We ran HSE06 hybrid DFT on monoclinic BiSn2Zn2P2As (No. 5) (remark: doubtful: it includes the strain energy of another functional's geometry) and found that its energy of mixing from Zn2Sn2P3As and Zn2Sn2Bi3As in the C2 structure is 41.77 meV/atom.